DFT results

1. IrB (space group P-6m2): GGA-PBE magnetic moment 0.00 μB/atom
2. B2 N1 P1 (space group I-42d): r²SCAN magnetic moment 0.00 μB/atom